Computed values

Ag5 Hf1 (P4/mmm) was studied in TM (remark: doubtful), where its k at 589 nm equals 3.788. YLuN2 (P-3m1) was studied in HSE06 (remark: doubtful), where its k at 589 nm equals 1.010. Within r2SCAN, Ag2 Bi2 O4 Se2 Zr1 (I4/mmm) (remark: doubtful) is found to have a k at 589 nm of 0.911. Within HSE06, Cd1 Hg1 Se8 Si2 Tl4 (P-42m) (at the lattice parameters of Tl4CdHgSi2Te8) (remark: doubtful) is found to have a k at 589 nm of 0.166. Within HSE06, Al2 As3 In4 Sb3 (P-4m2) (-2.4% isotropic strain within the (001) plane) (remark: doubtful) is found to have a k at 589 nm of 0.496. Ge2 Nb2 Si1 Ti3 Zr1 (Amm2) was studied in PBEsol (remark: doubtful: two programs disagree under PBEsol), where its k at 589 nm equals 3.116. Bi1 Cu6 Sb1 Sn2 (P-6m2) was studied in PBEsol (remark: doubtful), where its k at 589 nm equals 4.624. Within r2SCAN, C6 Si3 Ta2 W1 (P3m1) (remark: doubtful: two programs disagree under PBEsol) is found to have a k at 589 nm of 1.763. Within HSE06, Ag2 Hg1 S2 Se2 Sn1 (Amm2) (remark: doubtful) is found to have a k at 589 nm of 0.522. Within r2SCAN, Hf2 In1 V1 (P4/mmm) (remark: doubtful: two programs disagree under PBEsol) is found to have a k at 589 nm of 2.401. Within r2SCAN+rVV10, Bi3 Sb1 Se2 Te4 (Pm) (remark: doubtful) is found to have a k at 589 nm of 3.024. Ag1 Au1 Pd4 Sn2 (P4/nmm) was studied in r2SCAN, where its k at 589 nm equals 2.344 and its k at 193 nm equals 1.871.